Calculated properties

Mg on W's site in amorphous W36Si14N50, mean over sites / RPBE on r²SCAN geometries (remark: not checked against measurements; a learned potential made the glass; the glass settled further at some sites) / site-substitution energy against elemental bulk Mg and W: -0.96 eV
Nb_Al in NiAl(110) (Al/Ni-terminated, site depth 4.2 Å) / r²SCAN+rVV10 on rescaled rev-vdW-DF2 geometries (remark: the same calculation in rev-vdW-DF2 missed its lab check on pure metals) / Nb-for-Al substitution energy vs. solid niobium and aluminum: 1.65 eV
substitutional phosphorus on an nickel site in a-Ni50Zr50, averaged over sites / r²SCAN (remark: not checked against measurements; a learned potential made the glass; only 2 sites gave a value) / site-substitution energy against elemental bulk P and Ni: -2.19 eV
Sn on Ta's site in amorphous Ta39Al14N47, mean over sites / RPBE on r²SCAN geometries (remark: not checked against measurements; a learned potential made the glass) / site-substitution energy against elemental bulk Sn and Ta: 2.85 eV